| Compound | Symmetry | Case | Method | Result |
|---|---|---|---|---|
| RuPdGa2 | - | (110) film, about 9 Å thick, with Sn for the outermost Ga | HISS | density of states N(E) averaged over approximately EF ± 0.2 eV 0.290 states/eV per atom |
| CeAgCd2 | Fm-3m | - | r2SCAN | density of states N(E) averaged over approximately EF ± 0.2 eV 1.518 states/eV per atom; Fermi velocity averaged over the Fermi surface 1.553 10⁵ m/s; spin polarisation of the electronic states near the Fermi level 74.29 %; highest spin magnetic moment among all atomic sites 0.732 μB |